| formula | system | functional | remark | result |
|---|---|---|---|---|
| gas-phase reaction Pt(C5Me5)2 → Pt(C5Me5) + C5Me5 | - | ωB97M(2)//PBE0-D3(BJ) | not checked against measurements; far from the other functionals | bond dissociation enthalpy at 298 K 377.6 kJ/mol |
| gas-phase reaction MgCpI → MgCp + I | - | PBE0-D3(BJ) | not checked against measurements | bond dissociation enthalpy at 298 K 336.2 kJ/mol; reaction entropy at 298 K and 1 bar 124 J/(mol K) |
| the gas-phase reaction Zr(NMe2)3(Me-amd) → Zr(NMe2)3 + Me-amd | Me-amd: N,N'-dimethylacetamidinato | CCSD(T)//PBE0-D3(BJ) | not checked against measurements; the program warned about an electronic state | bond dissociation enthalpy at 298 K 468.0 kJ/mol |
| gas-phase reaction W(iPr)Cl5 → WCl5 + iPr | - | r2SCAN-D4//PBE0-D3(BJ) | spin-orbit coupling is treated only roughly | bond dissociation enthalpy at 298 K 74.5 kJ/mol |